DFT results

Formula, Case, Functional, Remark, Displacement of Na from the lattice site in charge state -1 [Å]
sinoite (Si2ON2), sodium on the silicon site, DD-RSH-CAM, this charge state isn't settled, 2.26